Relaxed structures from a DFT study of a vacancy of Al in AlAs (F-43m)

They can include metastable forms and reference structures, such as a clean host or a free molecule. Learned potentials proposed many of the starting structures, and made any amorphous part.

A periodic cell (Al107As108, charge -2, net moment 1 μB), relaxed in HSE06:
215
Lattice="0 0 17.0359 0 17.0361 0 -17.0361 0 0" pbc="T T T"
Al -5.661 0.001 -0.001
Al -8.523 2.833 0.001
Al -0.003 5.643 0.003
Al -11.377 5.659 0.009
Al -14.203 8.513 0.001
Al -8.521 8.515 -0.001
Al 0.001 11.375 -0.001
Al -11.393 17.033 0.003
Al -14.296 2.74 0.09
As -15.777 1.259 1.316
As -9.948 1.417 1.418
As -4.25 1.449 1.395
As -12.8 4.235 1.411
As -1.417 4.225 1.417
As -7.102 4.261 1.418
As -15.618 7.088 1.418
As -9.943 7.093 1.417
As -4.255 7.094 1.42
As -12.775 9.934 1.418
As -7.096 9.94 1.417
As -1.415 9.937 1.415
As -15.587 12.785 1.395
As -9.942 12.781 1.42
As -4.244 12.792 1.404
As -12.811 15.619 1.417
As -7.099 15.621 1.415
As -1.455 15.581 1.455
Al -8.524 0.004 2.835
Al -14.249 0.093 2.771
Al -2.823 0.055 2.823
Al -16.943 2.787 2.771
Al -11.371 2.841 2.84
Al -5.67 2.837 2.827
Al -14.195 5.665 2.84
Al -8.519 5.678 2.838
Al -2.819 5.655 2.819
Al -17.032 8.512 2.835
Al -11.357 8.517 2.838
Al -5.671 8.519 2.834
Al -14.198 11.365 2.827
Al -8.517 11.365 2.834
Al -2.827 11.37 2.827
Al -16.981 14.213 2.823
Al -11.38 14.217 2.819
Al -5.666 14.209 2.827
As -1.404 12.792 4.244
As -4.244 15.632 4.244
As -12.775 1.415 4.26
As -7.098 1.423 4.255
As -1.395 1.449 4.251
As -15.621 4.261 4.26
As -9.938 4.26 4.259
As -4.256 4.26 4.256
As -12.776 7.098 4.259
As -7.095 7.102 4.257
As -1.42 7.094 4.255
As -15.613 9.938 4.255
As -9.934 9.941 4.257
As -4.251 9.947 4.251
As -12.776 12.78 4.256
As -7.089 12.785 4.251
As -15.587 15.641 4.251
As -9.942 15.616 4.255
Al -11.361 0.005 5.675
Al -5.673 0.005 5.673
Al 0.001 0.001 5.661
Al -14.195 2.841 5.668
Al -8.52 2.839 5.678
Al -2.827 2.837 5.671
Al -17.031 5.675 5.675
Al -11.36 5.676 5.681
Al -5.674 5.677 5.674
Al -14.197 8.516 5.678
Al -8.517 8.519 5.677
Al -2.834 8.519 5.671
Al -17.031 11.363 5.673
Al -11.359 11.362 5.674
Al -5.673 11.363 5.673
Al -14.198 14.209 5.671
Al -8.517 14.202 5.671
Al -2.827 14.209 5.666
As -15.616 1.42 7.095
As -9.939 1.42 7.103
As -4.255 1.423 7.098
As -12.778 4.257 7.104
As -7.098 4.26 7.098
As -1.418 4.261 7.102
As -15.616 7.097 7.103
As -9.937 7.099 7.099
As -4.257 7.102 7.095
As -12.776 9.938 7.098
As -7.094 9.941 7.095
As -1.417 9.94 7.096
As -15.613 12.781 7.098
As -9.934 12.779 7.095
As -4.251 12.785 7.089
As -12.775 15.618 7.102
As -7.096 15.619 7.096
As -1.415 15.621 7.099
Al -14.203 -0.001 8.523
Al -8.521 0.001 8.521
Al -2.834 0.004 8.524
Al -11.367 2.834 8.527
Al -5.678 2.839 8.52
Al 0 2.833 8.523
Al -14.202 5.669 8.527
Al -8.521 5.676 8.521
Al -2.838 5.678 8.519
Al -11.36 8.515 8.521
Al -5.676 8.519 8.517
Al 0.001 8.515 8.521
Al -14.197 11.358 8.52
Al -8.517 11.359 8.517
Al -2.834 11.365 8.517
Al -17.032 14.202 8.524
Al -11.358 14.198 8.519
Al -5.671 14.202 8.517
As -7.103 1.42 9.939
As -1.418 1.417 9.948
As -9.942 4.257 9.942
As -4.259 4.26 9.938
As -12.779 7.094 9.942
As -7.099 7.099 9.937
As -1.417 7.093 9.943
As -15.616 9.933 9.939
As -9.937 9.937 9.937
As -4.257 9.941 9.934
As -12.776 12.777 9.938
As -7.095 12.779 9.934
As -1.42 12.781 9.942
As -15.618 15.618 9.948
As -9.943 15.619 9.943
As -4.255 15.616 9.942
As -12.787 1.418 9.951
As -15.617 4.249 9.951
Al -5.675 0.005 11.361
Al -14.225 2.811 11.396
Al -8.527 2.834 11.367
Al -2.84 2.841 11.371
Al -11.37 5.666 11.37
Al -5.681 5.676 11.36
Al -0.009 5.659 11.377
Al -14.202 8.509 11.367
Al -8.521 8.515 11.36
Al -2.838 8.517 11.358
Al -17.031 11.361 11.361
Al -11.36 11.355 11.36
Al -5.674 11.362 11.359
Al -14.195 14.196 11.371
Al -8.519 14.198 11.358
Al -2.819 14.217 11.381
Al -11.377 17.027 11.377
Al -0.003 17.033 11.393
As -15.632 1.404 12.826
As -9.951 1.418 12.787
As -4.26 1.415 12.775
As -12.788 4.248 12.788
As -1.411 4.236 12.8
As -7.104 4.257 12.779
As -15.617 7.085 12.787
As -9.942 7.094 12.779
As -4.259 7.098 12.776
As -12.778 9.932 12.779
As -7.098 9.938 12.776
As -1.418 9.934 12.775
As -15.621 12.776 12.775
As -9.938 12.777 12.776
As -4.256 12.78 12.776
As -12.801 15.625 12.801
As -7.102 15.618 12.775
As -1.417 15.619 12.811
Al -8.523 -0.001 14.203
Al -2.771 0.094 14.249
Al -11.396 2.811 14.225
Al -5.667 2.841 14.195
Al -14.225 5.64 14.225
Al -8.527 5.669 14.202
Al -2.84 5.665 14.194
Al -11.367 8.509 14.202
Al -5.678 8.516 14.197
Al 0 8.513 14.203
Al -14.195 11.368 14.195
Al -8.52 11.358 14.198
Al -2.827 11.365 14.199
Al -11.371 14.196 14.195
Al -5.67 14.209 14.199
Al -16.943 14.265 14.249
Al -0.09 2.741 14.295
Al -14.296 16.946 14.296
As -12.826 1.404 15.632
As -7.095 1.42 15.616
As -15.632 4.21 15.632
As -9.951 4.249 15.618
As -4.26 4.261 15.621
As -12.787 7.085 15.618
As -7.103 7.097 15.616
As -1.418 7.088 15.618
As -15.616 9.941 15.616
As -9.939 9.933 15.616
As -4.255 9.938 15.613
As -12.775 12.776 15.621
As -7.098 12.781 15.613
As -1.395 12.785 15.587
As -9.948 15.618 15.618
As -4.25 15.641 15.587
As -1.316 1.259 15.777
As -15.777 15.72 15.777
Al -2.771 2.787 16.942
Al -14.249 14.265 16.943
Al -5.675 5.675 17.031
Al -2.834 8.512 17.032
Al -11.361 11.361 17.031
Al -5.673 11.363 17.031
Al -8.524 14.202 17.032
Al -2.823 14.213 16.981

A periodic cell (Al107As108, charge -1, net moment 2 μB), relaxed in HSE06:
215
Lattice="0 0 17.0359 0 17.0361 0 -17.0361 0 0" pbc="T T T"
Al -11.368 -0.001 -0.001
Al -5.668 0.001 -0.001
Al -0.001 5.668 -0.001
Al 0.001 11.368 -0.001
As -9.937 1.417 1.416
As -15.578 1.459 1.449
As -4.261 1.45 1.396
As -12.785 4.251 1.412
As -7.103 4.263 1.418
As -1.45 4.261 1.396
As -15.619 7.099 1.416
As -9.94 7.096 1.418
As -4.263 7.103 1.418
As -12.773 9.933 1.418
As -7.096 9.94 1.418
As -1.417 9.937 1.416
As -15.586 12.775 1.396
As -9.933 12.773 1.418
As -4.251 12.785 1.412
As -12.775 15.586 1.396
As -7.099 15.619 1.416
As -1.459 15.578 1.449
Al -8.518 0 2.838
Al -2.847 0.038 2.814
Al -11.362 2.834 2.831
Al -5.678 2.84 2.831
Al -0.038 2.848 2.813
Al -14.202 5.674 2.831
Al -8.521 5.677 2.838
Al -2.84 5.678 2.831
Al -11.359 8.515 2.838
Al -5.677 8.521 2.838
Al 0 8.518 2.838
Al -14.196 11.358 2.831
Al -8.515 11.359 2.838
Al -2.834 11.362 2.831
Al -16.998 14.189 2.813
Al -11.358 14.196 2.831
Al -5.674 14.202 2.831
Al -14.189 16.998 2.813
As -12.784 1.411 4.247
As -15.625 4.252 4.247
As -1.411 12.784 4.246
As -4.252 15.625 4.247
As -7.099 1.422 4.258
As -1.425 1.425 4.258
As -9.943 4.255 4.257
As -4.262 4.262 4.257
As -12.78 7.093 4.257
As -7.099 7.099 4.258
As -1.422 7.099 4.258
As -15.614 9.937 4.258
As -9.937 9.937 4.258
As -4.255 9.943 4.257
As -12.774 12.774 4.257
As -7.093 12.78 4.257
As -15.611 15.611 4.258
As -9.937 15.614 4.258
Al -5.676 0.004 5.676
Al 0 0 5.67
Al -14.206 2.83 5.668
Al -8.522 2.837 5.679
Al -2.843 2.843 5.679
Al -11.362 5.673 5.679
Al -5.679 5.679 5.679
Al -0.004 5.676 5.676
Al -14.199 8.514 5.679
Al -8.518 8.518 5.678
Al -2.837 8.522 5.679
Al -17.032 11.36 5.676
Al -11.357 11.357 5.679
Al -5.673 11.362 5.679
Al -14.193 14.194 5.679
Al -8.514 14.199 5.679
Al -2.83 14.206 5.668
Al -11.36 17.032 5.676
As -15.619 1.416 7.098
As -9.942 1.418 7.101
As -4.257 1.42 7.101
As -12.785 4.251 7.094
As -7.1 4.258 7.099
As -1.42 4.257 7.101
As -15.618 7.094 7.101
As -9.94 7.096 7.096
As -4.258 7.1 7.099
As -12.778 9.936 7.099
As -7.096 9.94 7.096
As -1.418 9.942 7.101
As -15.616 12.779 7.101
As -9.936 12.778 7.099
As -4.251 12.785 7.094
As -12.779 15.616 7.101
As -7.094 15.618 7.101
As -1.416 15.62 7.098
Al -8.518 0 8.524
Al -2.833 0.004 8.526
Al -11.369 2.833 8.524
Al -5.678 2.839 8.521
Al -0.004 2.833 8.526
Al -14.203 5.667 8.524
Al -8.521 5.677 8.519
Al -2.839 5.678 8.521
Al -11.359 8.515 8.519
Al -5.677 8.521 8.519
Al 0 8.518 8.524
Al -14.197 11.358 8.521
Al -8.515 11.359 8.519
Al -2.833 11.369 8.524
Al -17.032 14.203 8.526
Al -11.358 14.197 8.521
Al -5.667 14.203 8.524
Al -14.203 17.032 8.526
As -12.788 1.418 9.949
As -7.093 1.417 9.943
As -15.618 4.248 9.949
As -9.943 4.256 9.936
As -4.257 4.257 9.94
As -12.78 7.093 9.935
As -7.099 7.099 9.936
As -1.417 7.093 9.943
As -15.619 9.943 9.943
As -9.937 9.937 9.936
As -4.256 9.943 9.936
As -12.779 12.779 9.94
As -7.093 12.78 9.935
As -1.418 12.788 9.949
As -9.943 15.619 9.943
As -4.248 15.618 9.949
As -1.417 1.417 9.951
As -15.619 15.619 9.951
Al -5.66 0.007 11.374
Al 0 0 11.394
Al -14.221 2.815 11.391
Al -8.521 2.836 11.357
Al -2.839 2.839 11.374
Al -11.364 5.672 11.36
Al -5.678 5.679 11.357
Al -0.007 5.66 11.374
Al -14.2 8.515 11.357
Al -8.518 8.518 11.358
Al -2.836 8.521 11.357
Al -17.029 11.376 11.374
Al -11.357 11.357 11.357
Al -5.672 11.364 11.36
Al -14.196 14.197 11.374
Al -8.515 14.2 11.357
Al -2.815 14.221 11.391
Al -11.376 17.029 11.374
As -15.629 1.407 12.826
As -9.939 1.417 12.775
As -4.237 1.412 12.8
As -1.412 4.237 12.8
As -12.783 4.253 12.779
As -7.101 4.258 12.773
As -15.619 7.097 12.775
As -9.94 7.096 12.774
As -4.258 7.101 12.773
As -12.778 9.935 12.773
As -7.096 9.94 12.774
As -1.417 9.939 12.775
As -15.624 12.799 12.801
As -9.935 12.778 12.773
As -4.253 12.783 12.779
As -12.799 15.624 12.801
As -7.096 15.619 12.775
As -1.407 15.629 12.826
Al -8.518 0 14.198
Al -11.368 2.825 14.198
Al -5.67 2.842 14.191
Al -14.211 5.668 14.198
Al -8.52 5.675 14.195
Al -2.842 5.67 14.191
Al -11.361 8.516 14.195
Al -5.675 8.52 14.195
Al 0 8.518 14.198
Al -14.194 11.366 14.191
Al -8.516 11.361 14.195
Al -2.825 11.368 14.198
Al -11.366 14.194 14.191
Al -5.667 14.211 14.198
Al -2.75 0.082 14.285
Al -0.082 2.75 14.285
Al -16.953 14.286 14.285
Al -14.285 16.954 14.285
As -12.787 1.397 15.599
As -7.095 1.421 15.613
As -15.64 4.249 15.599
As -9.942 4.254 15.612
As -4.269 4.269 15.614
As -12.783 7.094 15.612
As -7.101 7.101 15.613
As -1.42 7.095 15.613
As -15.615 9.941 15.613
As -9.935 9.935 15.613
As -4.253 9.942 15.612
As -12.766 12.766 15.614
As -7.094 12.783 15.612
As -1.396 12.787 15.599
As -9.941 15.615 15.613
As -4.249 15.64 15.599
As -1.294 1.294 15.817
As -15.741 15.741 15.817
Al -2.801 2.801 16.947
Al -14.234 14.234 16.947
Al -14.2 2.836 16.992
Al -8.517 2.837 17.031
Al -11.361 5.675 17.03
Al -5.68 5.68 17.032
Al -14.199 8.519 17.032
Al -8.518 8.518 17.033
Al -2.837 8.517 17.031
Al -11.355 11.355 17.032
Al -5.675 11.361 17.03
Al -8.519 14.199 17.032
Al -2.836 14.2 16.992

A periodic cell (Al107As108, net moment 3 μB), relaxed in HSE06:
215
Lattice="0 0 17.0359 0 17.0361 0 -17.0361 0 0" pbc="T T T"
Al -11.357 0 0
Al -5.679 0 0
Al 0 0 0
Al -14.197 2.84 0
Al -8.517 2.84 -0.002
Al -2.84 2.84 0.001
Al -11.357 5.68 -0.002
Al -5.679 5.68 0
Al -0.001 5.68 0.001
Al -14.197 8.518 0
Al -8.517 8.518 0
Al -2.84 8.518 0
Al -11.357 11.357 0.001
Al -5.679 11.357 0
Al -0.001 11.357 -0.002
Al -14.197 14.197 0
Al -8.517 14.196 0.001
Al -2.84 14.196 -0.002
As -15.617 1.42 1.42
As -9.937 1.419 1.419
As -4.261 1.423 1.423
As -12.778 4.26 1.419
As -7.099 4.259 1.419
As -1.422 4.262 1.423
As -15.62 7.1 1.423
As -9.938 7.098 1.419
As -4.26 7.099 1.42
As -12.774 9.936 1.423
As -7.098 9.937 1.42
As -1.42 9.938 1.419
As -15.616 12.776 1.419
As -9.936 12.775 1.423
As -4.259 12.777 1.419
As -12.776 15.616 1.42
As -7.097 15.613 1.423
As -1.421 15.617 1.419
Al -14.197 0 2.839
Al -8.517 -0.001 2.84
Al -2.84 0.002 2.84
Al -11.358 2.839 2.838
Al -5.681 2.846 2.846
Al -0.001 2.841 2.84
Al -14.198 5.68 2.84
Al -8.52 5.677 2.838
Al -2.843 5.682 2.845
Al -11.351 8.516 2.845
Al -5.679 8.518 2.841
Al -0.007 8.52 2.846
Al -14.196 11.357 2.84
Al -8.515 11.354 2.844
Al -2.838 11.359 2.837
Al -11.356 14.196 2.841
Al -5.677 14.191 2.845
Al 0.001 14.198 2.838
As -12.778 1.419 4.26
As -7.099 1.419 4.259
As -1.422 1.423 4.261
As -15.62 4.262 4.261
As -9.939 4.258 4.258
As -4.263 4.272 4.272
As -12.778 7.098 4.259
As -7.101 7.096 4.254
As -1.433 7.102 4.272
As -15.616 9.938 4.259
As -9.925 9.934 4.272
As -4.256 9.94 4.254
As -12.774 12.775 4.261
As -7.095 12.765 4.272
As -1.419 12.778 4.258
As -15.616 15.617 4.26
As -9.936 15.614 4.261
As -4.259 15.617 4.259
Al -11.357 -0.001 5.679
Al -5.679 0 5.679
Al -0.001 0.001 5.679
Al -14.198 2.84 5.679
Al -8.52 2.838 5.677
Al -2.843 2.845 5.682
Al -11.359 5.677 5.677
Al -5.691 5.7 5.7
Al -0.006 5.682 5.682
Al -14.197 8.518 5.679
Al -8.498 8.506 5.699
Al -2.861 8.53 5.7
Al -5.666 11.337 5.699
Al -11.352 11.354 5.682
Al 0.001 11.359 5.677
Al -14.196 14.196 5.679
Al -8.515 14.192 5.682
Al -2.838 14.198 5.677
As -15.62 1.423 7.1
As -9.938 1.419 7.098
As -4.26 1.42 7.099
As -12.778 4.259 7.098
As -7.101 4.255 7.096
As -1.433 4.272 7.102
As -15.617 7.099 7.099
As -9.942 7.096 7.096
As -4.29 7.129 7.129
As -12.777 9.937 7.099
As -7.07 9.909 7.127
As -1.415 9.94 7.096
As -15.616 12.777 7.098
As -9.925 12.765 7.102
As -4.256 12.782 7.096
As -12.774 15.613 7.1
As -7.098 15.616 7.099
As -1.42 15.617 7.098
Al -14.197 0 8.518
Al -8.517 0 8.518
Al -2.84 0 8.518
Al -11.351 2.846 8.516
Al -5.679 2.842 8.518
Al -0.006 2.846 8.52
Al -14.197 5.68 8.518
Al -8.497 5.7 8.506
Al -2.861 5.7 8.53
Al -11.355 8.518 8.518
Al -0.002 8.518 8.518
Al -8.498 11.337 8.53
Al -2.861 11.336 8.506
Al -14.197 11.357 8.518
Al -11.351 14.191 8.52
Al -5.679 14.195 8.518
Al -0.007 14.191 8.516
As -12.774 1.423 9.936
As -7.098 1.42 9.937
As -1.42 1.419 9.938
As -15.616 4.259 9.938
As -9.925 4.272 9.934
As -4.257 4.255 9.94
As -12.777 7.099 9.937
As -7.068 7.129 9.907
As -1.416 7.096 9.94
As -15.617 9.937 9.937
As -9.942 9.94 9.94
As -4.29 9.907 9.907
As -12.778 12.777 9.938
As -7.101 12.782 9.94
As -1.433 12.764 9.934
As -15.62 15.613 9.936
As -9.938 15.617 9.938
As -4.26 15.616 9.937
Al -5.667 5.7 11.336
Al -8.497 8.53 11.336
Al -2.861 8.506 11.336
Al -5.691 11.336 11.336
Al -11.357 0.002 11.356
Al -5.679 0 11.356
Al -0.001 -0.001 11.356
Al -14.196 2.84 11.356
Al -8.515 2.845 11.354
Al -2.838 2.838 11.359
Al -11.352 5.682 11.354
Al 0.001 5.677 11.359
Al -14.197 8.518 11.356
Al -11.359 11.359 11.359
Al -0.006 11.354 11.354
Al -14.198 14.196 11.356
Al -8.52 14.198 11.359
Al -2.843 14.191 11.354
As -15.616 1.419 12.776
As -9.935 1.423 12.774
As -4.259 1.419 12.777
As -12.774 4.262 12.774
As -7.095 4.272 12.764
As -1.419 4.258 12.778
As -15.616 7.098 12.777
As -9.925 7.102 12.764
As -4.257 7.096 12.781
As -12.778 9.938 12.777
As -7.101 9.94 12.781
As -1.433 9.934 12.764
As -15.62 12.775 12.774
As -9.939 12.778 12.778
As -4.263 12.764 12.764
As -12.778 15.617 12.776
As -7.099 15.617 12.777
As -1.422 15.613 12.774
Al -14.197 0 14.196
Al -8.517 0.001 14.196
Al -2.84 -0.001 14.196
Al -11.356 2.841 14.195
Al -5.677 2.846 14.19
Al 0 2.839 14.197
Al -14.196 5.68 14.196
Al -8.515 5.682 14.191
Al -2.838 5.677 14.198
Al -11.351 8.52 14.19
Al -5.679 8.518 14.194
Al -0.006 8.516 14.19
Al -14.198 11.357 14.196
Al -8.52 11.359 14.198
Al -2.843 11.354 14.191
Al -11.358 14.198 14.197
Al -5.681 14.191 14.19
Al -0.001 14.196 14.195
As -12.777 1.42 15.615
As -7.097 1.423 15.613
As -1.421 1.419 15.617
As -15.616 4.26 15.617
As -9.935 4.262 15.613
As -4.259 4.259 15.617
As -12.774 7.1 15.613
As -7.098 7.099 15.616
As -1.42 7.098 15.617
As -15.62 9.936 15.613
As -9.938 9.938 15.617
As -4.26 9.937 15.616
As -12.778 12.776 15.616
As -7.099 12.777 15.617
As -1.422 12.775 15.613
As -15.617 15.616 15.615
As -9.937 15.617 15.616
As -4.261 15.613 15.613

A periodic cell (Al107As108, charge +1), relaxed in HSE06:
215
Lattice="0 0 17.0359 0 17.0361 0 -17.0361 0 0" pbc="T T T"
Al -11.358 0 0
Al -5.678 0 0
Al 0 0 0
Al -14.197 2.84 0.001
Al -8.518 2.84 0
Al -2.839 2.84 -0.001
Al -11.358 5.679 0.001
Al -5.678 5.679 -0.001
Al 0 5.68 0
Al -14.198 8.518 0
Al -8.518 8.518 0
Al -2.838 8.518 0
Al -11.358 11.358 -0.001
Al -5.678 11.358 0.001
Al 0 11.357 0
Al -14.197 14.196 -0.001
Al -8.518 14.196 0
Al -2.839 14.196 0.001
As -15.614 1.42 1.42
As -9.937 1.419 1.419
As -4.259 1.42 1.418
As -12.775 4.257 1.422
As -7.098 4.259 1.418
As -1.42 4.259 1.417
As -15.616 7.098 1.419
As -9.938 7.096 1.42
As -4.259 7.099 1.417
As -12.777 9.938 1.417
As -7.098 9.94 1.42
As -1.42 9.938 1.419
As -15.616 12.777 1.417
As -9.938 12.777 1.418
As -4.261 12.779 1.421
As -12.777 15.616 1.418
As -7.099 15.617 1.419
As -1.422 15.616 1.42
Al -8.518 0 2.834
Al -2.838 0.006 2.838
Al -11.355 2.837 2.838
Al -5.672 2.846 2.833
Al 0.002 2.841 2.835
Al -14.196 5.679 2.838
Al -8.513 5.68 2.838
Al -2.836 5.682 2.835
Al -11.359 8.517 2.835
Al -5.677 8.52 2.835
Al 0 8.518 2.837
Al -14.2 11.355 2.835
Al -8.523 11.356 2.838
Al -2.84 11.358 2.838
Al -11.364 14.19 2.833
Al -5.681 14.199 2.838
Al -0.001 14.195 2.835
Al -14.198 17.031 2.838
As -12.776 1.424 4.263
As -7.095 1.423 4.25
As -1.416 1.42 4.255
As -15.616 4.259 4.257
As -9.941 4.258 4.263
As -4.256 4.262 4.256
As -12.777 7.098 4.257
As -7.098 7.102 4.255
As -1.419 7.099 4.257
As -15.617 9.937 4.257
As -9.938 9.934 4.255
As -4.259 9.938 4.257
As -12.78 12.774 4.256
As -7.094 12.778 4.263
As -1.42 12.777 4.257
As -15.62 15.616 4.255
As -9.941 15.614 4.25
As -4.26 15.613 4.263
Al -5.662 0.038 5.671
Al 0 0 5.675
Al -14.203 2.839 5.68
Al -2.826 2.85 5.668
Al -8.48 2.856 5.671
Al -11.357 5.685 5.68
Al -5.669 5.692 5.668
Al 0.002 5.681 5.675
Al -14.199 8.517 5.675
Al -8.518 8.518 5.675
Al -2.837 8.52 5.675
Al -11.368 11.344 5.668
Al -5.679 11.351 5.68
Al -0.001 11.355 5.675
Al -14.21 14.187 5.668
Al -8.556 14.18 5.671
Al -2.833 14.197 5.68
Al -11.374 16.998 5.671
As -10.024 1.506 7.038
As -7.011 15.529 7.038
As -15.62 1.42 7.097
As -4.237 1.427 7.094
As -12.787 4.269 7.092
As -7.091 4.281 7.095
As -1.415 4.262 7.097
As -15.618 7.1 7.096
As -9.938 7.102 7.097
As -4.256 7.103 7.097
As -12.78 9.933 7.097
As -7.098 9.934 7.098
As -1.418 9.936 7.096
As -15.621 12.774 7.097
As -9.945 12.755 7.094
As -4.249 12.767 7.092
As -12.799 15.609 7.095
As -1.416 15.616 7.097
Al -14.209 0 8.518
Al -2.827 0 8.518
Al 0 2.843 8.518
Al -5.647 2.871 8.479
Al -14.205 5.687 8.525
Al -8.518 5.691 8.518
Al -2.831 5.687 8.511
Al -11.361 8.518 8.518
Al -5.676 8.518 8.518
Al 0 8.518 8.518
Al -14.205 11.349 8.511
Al -8.518 11.345 8.518
Al -2.831 11.349 8.525
Al -11.389 14.166 8.479
Al 0 14.194 8.518
Al -11.388 2.871 8.556
Al -5.647 14.165 8.556
As -12.799 1.428 9.941
As -1.416 1.42 9.938
As -15.621 4.262 9.939
As -9.945 4.281 9.941
As -4.249 4.269 9.943
As -12.78 7.103 9.939
As -7.098 7.102 9.938
As -1.418 7.1 9.94
As -15.618 9.936 9.94
As -9.938 9.934 9.938
As -4.256 9.933 9.939
As -12.787 12.767 9.944
As -7.091 12.755 9.941
As -1.415 12.774 9.939
As -15.62 15.616 9.938
As -4.237 15.609 9.941
As -7.011 1.506 9.998
As -10.024 15.529 9.998
Al -11.374 0.038 11.364
Al 0 0 11.36
Al -14.21 2.85 11.368
Al -2.833 2.839 11.356
Al -8.556 2.856 11.364
Al -11.368 5.692 11.368
Al -5.679 5.685 11.356
Al -0.002 5.681 11.36
Al -14.199 8.52 11.36
Al -8.518 8.518 11.36
Al -2.837 8.517 11.36
Al -5.669 11.344 11.368
Al -11.357 11.351 11.356
Al 0.002 11.355 11.36
Al -14.203 14.197 11.356
Al -8.48 14.18 11.365
Al -2.826 14.187 11.368
Al -5.662 16.998 11.365
As -15.62 1.42 12.78
As -9.941 1.423 12.786
As -4.26 1.424 12.773
As -12.78 4.262 12.78
As -7.095 4.258 12.773
As -1.42 4.259 12.779
As -15.617 7.099 12.779
As -9.938 7.102 12.781
As -4.259 7.098 12.779
As -12.777 9.938 12.779
As -7.098 9.934 12.781
As -1.419 9.937 12.779
As -15.616 12.777 12.779
As -9.942 12.778 12.773
As -4.256 12.774 12.78
As -12.776 15.613 12.773
As -7.095 15.613 12.786
As -1.416 15.616 12.781
Al -14.198 0.006 14.198
Al -8.518 0 14.202
Al -11.364 2.846 14.203
Al -5.681 2.837 14.198
Al -0.002 2.841 14.201
Al -14.2 5.682 14.201
Al -8.523 5.68 14.198
Al -2.84 5.678 14.198
Al -11.359 8.52 14.201
Al -5.677 8.517 14.201
Al 0 8.518 14.198
Al -14.196 11.358 14.198
Al -8.513 11.356 14.198
Al -2.837 11.355 14.201
Al -11.355 14.2 14.198
Al -5.672 14.19 14.203
Al 0.002 14.195 14.201
Al -2.838 17.031 14.198
As -12.777 1.42 15.618
As -7.099 1.419 15.617
As -1.422 1.42 15.616
As -15.617 4.259 15.618
As -9.938 4.259 15.618
As -4.261 4.257 15.614
As -12.777 7.099 15.618
As -7.098 7.096 15.616
As -1.42 7.098 15.616
As -15.616 9.938 15.616
As -9.938 9.94 15.616
As -4.259 9.938 15.618
As -12.775 12.779 15.614
As -7.098 12.777 15.618
As -1.419 12.777 15.618
As -15.614 15.616 15.616
As -9.937 15.617 15.617
As -4.259 15.616 15.618
